- inward C diffusion step at the RuAl(110) surface terminated by Al and Ru, C areal density 1.3 nm⁻², initial state: most stable surface site, final state: most stable subsurface site no deeper than 2.15 Å: BEEF-vdW + harmonic transition-state theory on rescaled rev-vdW-DF2 geometries and vibrations (remark: not checked against measurements) base-10 logarithm of the rate constant in s⁻¹ at 200 °C -1.1, base-10 logarithm of the rate constant in s⁻¹ at 300 °C 1.2, base-10 logarithm of the rate constant in s⁻¹ at 400 °C 2.9
- isolated Re atom on defective free-standing ML 1T-PtS2 (one V_S, upper S sublayer): RPBE on r²SCAN+rVV10 geometries (remark: the same calculation in r2SCAN+rVV10 missed its lab check; the saddle is unconfirmed) saddle-point energy for passing through, measured from the free-atom limit -0.54 eV
- Ti-substituted Pca2₁ HfO2, 12.5% of cation sites, film orientation (001), biaxial strain 0%, one Hf28Ti4O64 SQS, switching path: uniform, via Pbcm, oxygen through the cation planes: DFT-r2SCAN (remark: the same calculation in r2SCAN+rVV10 missed its lab check; real films switch at far lower fields) E_c (intrinsic, max. path slope, forward) 16.1 MV/cm, intrinsic E_c from the steepest slope of the path (backward) 16.1 MV/cm
- clean AlN(10-10) slab, surface Al atom (bonded to 3 N, and to Xe of the adsorbate; 0.1 Å below the adsorbate-free surface's top heavy atom) beside reacted XeF2 (split into Xe (on Al) and 2 × F (on Al)), adsorption density 1.08 nm⁻²: r²SCAN ΔSCF on r²SCAN+rVV10 geometries (remark: its lab check passed, but had no case like this; other products may be lower) Al 2p3/2 core-level shift with respect to the substrate line 0.67 eV, ΔBE_initial(Al 2p3/2) vs. substrate peak 0.56 eV, screening component of the substrate-referenced aluminum 2p3/2 binding-energy shift 0.11 eV